First-principles data

gas-phase dissociative electron attachment e⁻ + Ta(NEt2)3 → Ta(NEt2)2 + NEt2⁻ by B2GP-PLYP-D3(BJ)//ωB97X-D3(BJ) (remark: not checked against measurements) → thermochemical threshold at 0 K 3.11 eV
gaseous Sb(NMe2), name: (dimethylamido)antimony by binary-encounter-Bethe (BEB) theory on Hartree-Fock orbitals with an ωB97M-V threshold (remark: not checked against measurements; a ground state's spin is unsure) → Maxwellian EII rate coefficient at kT_e = 2 eV 1e-15 m³/s, Maxwellian EII rate coefficient at kT_e = 3 eV 5.4e-15 m³/s, Maxwellian EII rate coefficient at kT_e = 5 eV 2.5e-14 m³/s, Maxwellian EII rate coefficient at kT_e = 10 eV 1e-13 m³/s
amorphous In-Zn oxide (In:Zn = 1:3), O atom (bonded to 1 In and 3 Zn at 1.90 to 2.17 Å), defect-free, quenched sample 4 by LAK on r2SCAN geometries (remark: such values missed their lab check; a learned potential made the glass) → ¹⁷O C_Q -1.36 MHz
gaseous GeFI2, name: fluorodiiodogermyl radical by B2GP-PLYP-D3(BJ)//ωB97X-D3(BJ) (remark: not checked against measurements) → vertical ionization energy 8.76 eV, AIE 8.01 eV, EA_adiab 3.72 eV
a-InGaZnO4 (low density, 5.24 g/cc), O atom (neighbours Ga at 2.00 Å (which has 5 O), Ga at 2.02 Å (4 O), In at 2.25 Å (4 O), In at 2.27 Å (3 O); 3.01 Å from the defect) at an O vacancy holding one H (charge 0; as H on metal; the missing O was bonded to 2 In and 2 Zn; nearest metals In at 1.8 Å, In at 2.2 Å, Zn at 2.3 Å, Zn at 2.5 Å and Ga at 4.0 Å) by LAK on r2SCAN geometries (remark: a learned potential made the glass; this form is never the stable one in HSE06) → s-orbital spin population in the atom's PAW sphere 0.015 electrons, atomic p spin population (PAW sphere) 0.091 electrons
gas-phase ion-pair formation e⁻ + SnMe2(OMe) → SnMe(OMe)⁺ + CH3⁻ + e⁻ by B2GP-PLYP-D3(BJ)//ωB97X-D3(BJ) (remark: not checked against measurements) → thermochemical threshold at 0 K 9.22 eV
one Ar atom on free-standing graphene with a 21.8° tilt boundary of pentagons and heptagons by transition-state theory on r2SCAN+rVV10 (remark: not checked against measurements; bonds of the sheet break open; rough, by a factor of ten or more; no tunnelling) → log10 of the through-sheet barrier-crossing rate (s⁻¹ per pore, from the gas phase at 1 bar, 25 °C) -253.1, common logarithm of the kinetic prefactor in s⁻¹ for transmission through one opening from gas at 1 bar and 25 °C 5.0, log10 of the through-sheet barrier-crossing rate (s⁻¹ per pore, from the gas phase at 1 bar, 400 °C) -109.0, common logarithm of the kinetic prefactor in s⁻¹ for transmission through one opening from gas at 1 bar and 400 °C 5.3
short-circuited Pd(001)/PbTiO3(001)/Pd(001) capacitor with a tetragonal P4mm film, 16 cation planes thick, ending in TiO2 below and PbO above, fcc Pd strained to fit the film, abrupt single-domain model, polarized toward the top interface, planes counted from the interface that the polarization points away from by r2SCAN+rVV10 (remark: not checked against measurements) → N(E_F) in cation plane 7 1e-06 per eV per cation, N(E_F) in cation plane 8 2e-07 per eV per cation, N(E_F) in cation plane 9 2.1e-06 per eV per cation, N(E_F) in cation plane 10 1.4e-06 per eV per cation, N(E_F) in cation plane 11 4.8e-05 per eV per cation, N(E_F) in cation plane 12 4.5e-05 per eV per cation
S + Br system (two neutral atoms in free space), collision: head-on, energy: CM frame, electronic state: lowest found by scalar-relativistic PBE0 (remark: not checked against measurements) → r_min at 1 eV 1.683 Å, r_min at 3 eV 1.616 Å, r_min at 10 eV 1.470 Å, r_min at 30 eV 1.277 Å, r_min at 100 eV 1.013 Å, r_min at 300 eV 0.748 Å
single Mg atom on freestanding monolayer 1H-WSe2 with an O_Se substitutional defect in the upper face, at the first-order saddle point of the penetration path by r2SCAN+rVV10 → z (mid-plane of the sheet = 0) -2.69 Å, atoms-in-molecules (AIM) charge on Mg 1.61 e, m_Hirshfeld(Mg) 0.00 μ_B, total magnetization 0 μ_B, shortest Mg-Se distance 2.37 Å, shortest Mg-W distance 3.13 Å
aluminum and tantalum co-doped HfO2, monoclinic P21/c polymorph, 12.5% and 12.5% of cation sites respectively, zero external stress, random alloy modelled by one Hf24Al4Ta4O64 SQS by HSE (remark: not checked against measurements) → pseudocubic lattice parameter, shortest axis 5.061 Å, intermediate-length cell edge in the pseudocubic setting 5.070 Å, long-axis lattice parameter of the pseudocubic cell 5.291 Å
α-cristobalite SiO2(101) surface with 4.9 single silanol groups per nm², O atom (in Cl3H2Hf2O3; bonded to H and 2 Hf) of the adsorbed product of the step Hf-O-H* + HfCl4 → Hf-O-HfCl3* + HCl (earlier: HfCl4 binds at O-H and loses Cl as HCl, then H2O replaces the grafted group's Cl with OH, releasing HCl (three times)), adsorbate coverage of 0.61 per nm² by PBEsol ΔSCF on r2SCAN+rVV10 geometries (remark: its lab check passed, but had no case like this; the product may have lower forms) → O 1s core ionization energy (relative to the vacuum level of the surface with no adsorbate, calibrated using one experimental peak) 538.52 eV, ΔE_B(O 1s) relative to the substrate line 0.57 eV
near-interface Si dangling bond (back bonds: 2 Si, 1 O) in a HfO2/SiO2/Si(001) stack, 0.5 Å into the Si from interface 4, the lower (001) face of Si against SiO2, total charge 0, reaction: among the atoms of Si-H + HF, a step that breaks Si-H, O-H and Hf-F and forms Si-F, Hf-H and H-H by r2SCAN+rVV10 (remark: one path at one site in one model; not checked against measurements) → energy of the reaction end point, taking the isolated charge-neutral passivated site plus HF(g) as zero -1.70 eV, energy of the separated products relative to the separated reactants -1.40 eV
TiF4 adsorbed on Si-terminated C54-TiSi2(111) precovered with 17.6 Ti per nm², 1.36 nm² cell by rev-vdW-DF2 (remark: the program warned about an electronic state) → minimum Ti-Ti bond length between adsorbate and surface 2.76 Å, shortest F-Ti distance (adsorbate F, surface Ti) 1.96 Å, d_max(Ti-F) within the adsorbate 2.11 Å
elementary step CH3NH2* → CH3* + NH2* on RhAl(110) with mixed Al/Rh termination by harmonic transition-state theory on r2SCAN+rVV10//rev-vdW-DF2 (remark: the same calculation in rev-vdW-DF2 missed its lab check on barriers) → 200 °C forward rate constant, log10(k/s⁻¹) -6.4, 300 °C forward rate constant, log10(k/s⁻¹) -3.0, 400 °C forward rate constant, log10(k/s⁻¹) -0.7, base-10 logarithm of the per-site reverse rate constant in s⁻¹ at 300 °C and unit coverages -4.9, log₁₀ of the surface reaction probability per collision from the gas phase at 300 °C -10.1
a free-standing (112) film of 8 cation layers cut from tetragonal (P42/nmc) Hf0.5Zr0.5O2, indexed on a 3.6 × 3.6 × 5.2 Å cell, Hf and Zr in alternate planes, with 1 × (O added as a peroxide) on each face per 37 Å² cell by r2SCAN+rVV10 (remark: not checked against measurements; the k-mesh can miss a band edge) → IP (average of both sides) 6.81 eV, electron affinity referenced to the mean vacuum level of the two surfaces 2.83 eV, calculated bandgap (counting any surface states) 3.98 eV
polar orthorhombic (Pca21) HfO2 with La on 6.25% of the cation sites and compensating vacancies on 1.56% of the O sites, (001) film, -2% epitaxial strain, one Hf30La2O63 SQS supercell by GGA-PBEsol (remark: not checked against measurements) → mean static dielectric constant at fixed strain 22.0, out-of-plane static dielectric constant at fixed strain 23.7, mean optical dielectric constant 5.14, static dielectric tensor component ε_11 at fixed strain, with 1 along the long axis a 19.5, ε_22(0), electronic plus ionic, at fixed strain 22.8, clamped static relative permittivity along the polar axis c 23.7
gas-phase reaction ZnMe(NEtMe) → Zn(NEtMe) + Me by a collision-limit estimate on CCSD(T)//PBE0-D3(BJ) (remark: not checked against measurements) → log₁₀ of the upper-bound high-pressure-limit rate coefficient in s⁻¹ at 200 °C -18.1, log₁₀ of the upper-bound high-pressure-limit rate coefficient in s⁻¹ at 300 °C -11.7, log₁₀ of the upper-bound high-pressure-limit rate coefficient in s⁻¹ at 400 °C -7.3
AlBr3 adsorbed on the Al-terminated Al3Ta(110) surface by r2SCAN+rVV10//rev-vdW-DF2 (remark: the same calculation in rev-vdW-DF2 missed its lab check) → surface binding energy of the adsorbate, E_b (negative if bound) -2.54 eV, reaction energy of formation from solid aluminum, gaseous HBr and gaseous H2 -5.66 eV
S substituting for Al at the Σ3 (112)[1-10] symmetric tilt grain boundary in CsCl-type NiAl, 2.49 solute atoms per nm² by PBEsol + Landauer transport (remark: the same calculation in r2SCAN missed its lab check on pure metals' clean boundaries; may not be converged) → change in specific resistance relative to the clean grain boundary 0.357 fΩ m², RA 0.637 fΩ m², 1 − T̄ (T̄ = mean electron transmission probability) 40.1 %, specific Landauer conductance (per unit area) 0.6293 ×10¹⁵ S/m²
Ti(NEt2)4 adsorbed on hydroxylated α-Al2O3(0001), with 15.3 bridging OH per nm², molecular adsorption, coverage 0.73 nm⁻² by RPBE-D3//r2SCAN+rVV10 (remark: not checked against measurements) → adsorption energy, negative when adsorption is favourable -1.32 eV
gaseous Sr(EtCp)2 by PBE0-D3(BJ) → magnitude of the dipole moment 1.60 D, energy of the highest occupied molecular orbital -5.81 eV, calculated HOMO/LUMO gap, ΔE_H-L 5.20 eV, zero point energy 729.2 kJ mol⁻¹, standard entropy S° at 298 K 543 J/(mol K), harmonic wavenumber of the strongest infrared band 762 1/cm
amorphous Si3N4 with 4.3 NH2 and 4.3 NH per nm², HfCl4 adsorbed on a full inhibitor layer of 1,2,4-triazole (bound by triazole + NH2* → C2H2N3* + NH3; 3.4 per nm²), less one molecule per cell,, 1.16 nm² cell, gas at 10 Pa by transition-state theory on optB88-vdW//r2SCAN+rVV10 (remark: not checked against measurements; one patch of a glass that a learned potential made; the slab has a lower form; with estimated vibrations) → log10 θ_mol,eq (fractional, non-reactive) at 250 °C 0.0
Sb + I system (two neutral atoms in free space), lowest-lying electronic state obtained by scalar-relativistic r2SCAN → energy difference ΔE between the second-lowest and lowest electronic configurations found at a separation of 0.35 Å 0.57 eV, energy difference ΔE between the second-lowest and lowest electronic configurations found at a separation of 0.4 Å 0.81 eV, energy difference ΔE between the second-lowest and lowest electronic configurations found at a separation of 0.45 Å 0.97 eV, energy difference ΔE between the second-lowest and lowest electronic configurations found at a separation of 0.6 Å 0.41 eV, energy difference ΔE between the second-lowest and lowest electronic configurations found at a separation of 0.7 Å 0.01 eV, energy difference ΔE between the second-lowest and lowest electronic configurations found at a separation of 0.8 Å 0.09 eV
aluminum-doped tetragonal Hf0.5Zr0.5O2 (P42/nmc), 6.25% of cation sites, with O vacancies on 1.56% (compensating) plus 3.12% (uncompensated) of O sites, zero external stress, random alloy modelled by one Hf15Zr15Al2O61 SQS by r2SCAN+rVV10 → O effective coordination number 3.1, mean bond length at O sites 2.104 Å
amorphous Ga-Zn-O with Ga:Zn = 1:1, O atom (neighbours Ga at 1.92 Å (which has 4 O), Ga at 1.95 Å (4 O), Zn at 2.03 Å (4 O), Zn at 2.10 Å (4 O); 3.13 Å from the defect) at an O vacancy (charge +1; the missing O was bonded to 2 Ga and 1 Zn; nearest metals Ga at 1.8 Å, Zn at 2.0 Å, Ga at 2.7 Å, Ga at 3.5 Å and Ga at 3.6 Å) by LAK on r2SCAN geometries (remark: a learned potential made the glass; this form is never the stable one in HSE06) → s-orbital spin population in the atom's PAW sphere 0.003 electrons, atomic p spin population (PAW sphere) 0.048 electrons
Mo3Al (Pm-3n), Cl trapped at a vacancy of Mo by PBEsol on rescaled r2SCAN geometries (remark: not checked against measurements) → log10 of the vacancy concentration per host atom required to trap 50% of the Cl at 100 °C -80.8, log10 of the vacancy concentration per host atom required to trap 50% of the Cl at 400 °C -45.4, log10 of the vacancy concentration per host atom required to trap 50% of the Cl at 800 °C -29.0
amorphous HfO2 with 6.7 OH per nm², reaction O-H* + Hf(MeCp)2Me2 → O-Hf(MeCp)2Me* + CH4 (Hf(MeCp)2Me2 = dimethylbis(methylcyclopentadienyl)hafnium) at a full inhibitor layer of bis(dimethylamino)dimethylsilane (bound by SiMe2(NMe2)2 + H* → SiC4H12N* + C2H7N; 1.7 per nm²), less one molecule per cell,, 1.19 nm² cell, gas at 10 Pa by transition-state theory on ωB97M-V//r2SCAN+rVV10 (remark: not checked against measurements; one patch of a glass that a learned potential made; with estimated vibrations) → Arrhenius E_a of the reaction from the adsorbed state at 250 °C 1.10 eV, common logarithm of the forward reaction rate coefficient (per second, from the adsorbed state) at 250 °C 0.9, log10(k_rev/s⁻¹) at 250 °C -10.0, Arrhenius activation energy for desorption of the gaseous product at 250 °C 0.20 eV, log10 k_des (k_des in s⁻¹) for the gaseous product at 250 °C 11.0, log10 of the reactive uptake coefficient at 250 °C -4.7
TiN (100), bare, bis(tert-butylimido)bis(dimethylamido)molybdenum adsorbed on a full inhibitor layer of pyridine (bound by pyridine → C5H4N* + ½ H2; 4.5 per nm²), supercell area 1.78 nm², p_gas = 10 Pa by transition-state theory on rev-vdW-DF2//r2SCAN+rVV10 (remark: not checked against measurements; with estimated vibrations) → log10 θ_mol,eq (fractional, non-reactive) at 250 °C -10.9
iridium (Fm-3m), tensile loading in the [221] direction, uniaxial stress state by RPBE (remark: past the first instability in r2SCAN) → true stress at 7.5% elongation 28.7 GPa, true stress at 8.8% elongation 30.4 GPa, true stress at 10% elongation 31.2 GPa, true stress at 11.2% elongation 31.1 GPa, true stress at 12.5% elongation 28.3 GPa
O + Tc system (two neutral atoms in free space), collision: head-on, energy: CM frame, electronic state: lowest found by scalar-relativistic r2SCAN (remark: not checked against measurements) → r_min at 300 eV 0.641 Å, r_min at 1000 eV 0.4396 Å, r_min at 3000 eV 0.2871 Å
Ta at the Σ11 (113)[1-10] symmetric tilt grain boundary in bcc Mo, one solute atom per 0.99 nm² by RPBE (remark: only its sign in r2SCAN was checked against measurements) → change in ideal work of separation per segregant atom, Rice-Wang thermodynamic model, segregant remaining at its as-fractured site (negative if embrittling) 0.57 eV